Mo4WAl (C2/m), +2% biaxial strain in the (001) plane, other dimensions held by DFT-HSE06 => near-Fermi-level density of states (DOS, window half-width ≈ 0.2 eV) 0.393 states/eV per atom, strain-induced change in total energy 22.25 meV/atom, mean in-plane stress σ∥ (positive = tensile) 11.11 GPa
CaCu2As2 (P4/nmm) by PBEsol+SOC => near-Fermi-level density of states (DOS, window half-width ≈ 0.2 eV) 0.289 states/eV per atom
B2 MnNi (Pm-3m) by PBEsol+SOC => near-Fermi-level density of states (DOS, window half-width ≈ 0.2 eV) 0.764 states/eV per atom, largest local magnetic moment (spin contribution) 3.414 μB, maximum on-site orbital magnetic moment (absolute value) 0.047 μB
Ba2IrNiZn6 (R-3m), -2% uniaxial strain along [1-100] by DFT-r2SCAN => near-Fermi-level density of states (DOS, window half-width ≈ 0.2 eV) 0.295 states/eV per atom, strain-induced change in total energy 1.170 meV/atom, axial stress under uniaxial loading (tensile positive) -0.855 GPa
Lu5Ru4In (P4/mmm) by r²SCAN+SOC => near-Fermi-level density of states (DOS, window half-width ≈ 0.2 eV) 0.596 states/eV per atom
Au5Zn4Ge (P4/mmm), at 16 GPa by DFT-r2SCAN => near-Fermi-level density of states (DOS, window half-width ≈ 0.2 eV) 0.209 states/eV per atom
V6GeGa (Pm-3), at 6 GPa by DFT-PBEsol => near-Fermi-level density of states (DOS, window half-width ≈ 0.2 eV) 1.631 states/eV per atom, spin polarization ratio near the Fermi energy -6.54 %, largest local magnetic moment (spin contribution) 0.154 μB
CrIr4 (I4/m) by DFT-PBEsol => near-Fermi-level density of states (DOS, window half-width ≈ 0.2 eV) 0.934 states/eV per atom
Ti2CoNiSi2 (R3m) by TM (remark: doubtful: the average over energy may be far from the value at the Fermi level itself, and can even change the other way) => near-Fermi-level density of states (DOS, window half-width ≈ 0.2 eV) 0.664 states/eV per atom
Hf2VSe6 (C2/m) by DFT (LDA) => near-Fermi-level density of states (DOS, window half-width ≈ 0.2 eV) 0.550 states/eV per atom, spin polarization ratio near the Fermi energy 79.77 %, largest local magnetic moment (spin contribution) 1.264 μB
ScCdGa (P-6m2), on the lattice of ScAgGa by DFT (LDA) => near-Fermi-level density of states (DOS, window half-width ≈ 0.2 eV) 0.642 states/eV per atom, average electron speed at the Fermi level 4.621 10⁵ m/s
rutile-type ruthenium oxide, +3% shear strain between [110] and [001] by TPSS => near-Fermi-level density of states (DOS, window half-width ≈ 0.2 eV) 0.535 states/eV per atom
PdNi2 (P-3m1), +0.75% biaxial strain in the (0001) plane by rMS-RPBEl => near-Fermi-level density of states (DOS, window half-width ≈ 0.2 eV) 1.196 states/eV per atom, average electron speed at the Fermi level 3.097 10⁵ m/s, spin polarization ratio near the Fermi energy -71.54 %, largest local magnetic moment (spin contribution) 0.833 μB
Ni5CuGe2 (R-3m) by DFT-r2SCAN => near-Fermi-level density of states (DOS, window half-width ≈ 0.2 eV) 0.602 states/eV per atom
ZrNi2Si2 (I4/mmm), -1% biaxial strain in the (100) plane by DFT-HSE06 => near-Fermi-level density of states (DOS, window half-width ≈ 0.2 eV) 0.350 states/eV per atom, strain-induced change in total energy 2.701 meV/atom, mean in-plane stress σ∥ (positive = tensile) -3.306 GPa
Nb2RuPd3Si4 (P-4m2), at 15 GPa by DFT-r2SCAN => near-Fermi-level density of states (DOS, window half-width ≈ 0.2 eV) 0.470 states/eV per atom
CoNiAs (F-43m) by r²SCAN+SOC => near-Fermi-level density of states (DOS, window half-width ≈ 0.2 eV) 0.744 states/eV per atom
cubic CaVO3 (Pm-3m) by PBEsol+SOC => near-Fermi-level density of states (DOS, window half-width ≈ 0.2 eV) 0.311 states/eV per atom, largest local magnetic moment (spin contribution) 0.254 μB, maximum on-site orbital magnetic moment (absolute value) 0.003 μB
BaZrPd2Sb2 (P-3m1), +3% biaxial strain in the (0001) plane, other dimensions held by DFT (LDA) => near-Fermi-level density of states (DOS, window half-width ≈ 0.2 eV) 0.503 states/eV per atom
BaPtN (P42/mmc) by DFT-r2SCAN => near-Fermi-level density of states (DOS, window half-width ≈ 0.2 eV) 0.283 states/eV per atom, modulus of rigidity (Hill average) 43.79 GPa, VRH Young's modulus 114.8 GPa, elastic stiffness c11 250.2 GPa, elastic stiffness c12 57.17 GPa, elastic stiffness c13 53.73 GPa
Zr6SiSb2 (P-62m) by BEEF-vdW => near-Fermi-level density of states (DOS, window half-width ≈ 0.2 eV) 0.466 states/eV per atom
Hf2VS2Se4 (P-3m1), -1.6% uniaxial strain along [0001] by r²SCAN+rVV10 => near-Fermi-level density of states (DOS, window half-width ≈ 0.2 eV) 0.249 states/eV per atom, spin polarization ratio near the Fermi energy 76.16 %, largest local magnetic moment (spin contribution) 1.440 μB, strain-induced change in total energy 0.706 meV/atom, axial stress under uniaxial loading (tensile positive) -0.610 GPa
Cu2In2SnSb (R3m) by DFT-HSE06 (remark: doubtful) => near-Fermi-level density of states (DOS, window half-width ≈ 0.2 eV) 0.325 states/eV per atom
WTa2S4Se2 (P-6m2), -3% biaxial strain in the (0001) plane by r²SCAN-L => near-Fermi-level density of states (DOS, window half-width ≈ 0.2 eV) 0.548 states/eV per atom